First-principles data

- TaB2 in No. 191, F bound to the Ta vacancy, F coordinated to 1 B, host B in off-lattice positions: PBEsol on rescaled r²SCAN geometries (remark: not checked against measurements; the real crystal is probably full of vacancies, unlike this ideal one) Eb of interstitial F to the vacancy (no ZPE, Eb > 0 for attraction) 3.86 eV, vacancy trap binding energy for the fluorine interstitial (attraction positive, r2SCAN ZPVE included) 3.85 eV